Computed values

Calculations on the (11-20) surface of BiYO3 (P3m1, No. 156) (film thickness 7.5 Å) with GGA-PBE yield a mean distance to the nearest neighbour of 2.155 Å, a distance between the film's outermost nuclei of 6.700 Å and a shortest distance between two atoms of 2.086 Å. Calculations on a 2D sheet of arsenic trioxide (As2O3) (Fdd2, No. 43) (2L) with r²SCAN+D3(BJ) yield a mean distance to the nearest neighbour of 1.782 Å, a height between the outermost atoms of 6.138 Å and a mean spacing of the layers of 4.507 Å. Calculations on the (001) surface of B20 MnSi (P213) (4.5 Å film) with GGA-PBE yield a mean distance to the nearest neighbour of 2.363 Å, a distance between the film's outermost nuclei of 3.043 Å and a shortest distance between two atoms of 2.332 Å. Calculations on a (10-10)-oriented film of tantalum nitride (TaN) (around 8 angstroms thick, outermost tantalum swapped out for niobium) with GGA-PBEsol yield a mean distance to the nearest neighbour of 2.075 Å, a height between the outermost atoms of 5.616 Å and a distance from a replaced site to the nearest atom of the rest of the film of 2.058 Å. Calculations on the (11-20) surface of MgCdSTe (R3m, No. 160) (film thickness 4.3 Å) with GGA-PBEsol yield a mean distance to the nearest neighbour of 2.484 Å, a distance between the film's outermost nuclei of 3.028 Å and a shortest distance between two atoms of 2.386 Å. Calculations on the (101) surface of ThCr2Si2-type LaNi2As2 (film thickness 7.6 Å) with r²SCAN yield a mean distance to the nearest neighbour of 2.435 Å, a distance between the film's outermost nuclei of 6.588 Å and a shortest distance between two atoms of 2.289 Å. With GGA-PBEsol, we obtain for the (111) surface of NiAg3 (Pm-3m) (4.5 Å film) a mean distance to the nearest neighbour of 2.618 Å, a distance between the film's outermost nuclei of 2.375 Å and a shortest distance between two atoms of 2.618 Å. With GGA-PBEsol, we obtain for the (001) surface of rutile hafnium oxide (film thickness 6.4 Å) a mean distance to the nearest neighbour of 1.939 Å, a distance between the film's outermost nuclei of 4.934 Å and a shortest distance between two atoms of 1.917 Å. Calculations on a (100)-oriented film of ordered W0.5Mo0.5Si2 (film thickness ca. 8 Å, Miller indices {001} in the underlying tetragonal lattice, Al substitution at the outermost Si positions) with GGA-PBEsol yield a mean distance to the nearest neighbour of 2.591 Å, a height between the outermost atoms of 6.593 Å and a distance from a replaced site to the nearest atom of the rest of the film of 2.624 Å. With GGA-PBEsol, we obtain for the (001) surface of NbPdSi (Pnma) (14.8 Å film) a mean distance to the nearest neighbour of 2.499 Å, a distance between the film's outermost nuclei of 13.28 Å and a shortest distance between two atoms of 2.406 Å. With GGA-PBE, we obtain for a (010)-oriented film of HfWO4 (film thickness ca. 10 Å, Miller indices {110} in the underlying tetragonal lattice, Se substitution at the outermost O positions) a mean distance to the nearest neighbour of 2.074 Å, a height between the outermost atoms of 11.17 Å and a distance from a replaced site to the nearest atom of the rest of the film of 2.439 Å. With r²SCAN, we obtain for the (100) surface of LaNi2P2 (I4/mmm, No. 139) (film thickness 7.9 Å) a mean distance to the nearest neighbour of 2.343 Å, a distance between the film's outermost nuclei of 6.149 Å and a shortest distance between two atoms of 2.159 Å.